double perovskite Sr₂YNbO₆ (300 K) was studied in r2SCAN, where its lattice thermal conductivity within one 100 nm grain (a) equals 2.2 W/(m K), its lattice thermal conductivity within one 100 nm grain (b) equals 2.1 W/(m K) and its lattice thermal conductivity within one 100 nm grain (c) equals 2.2 W/(m K).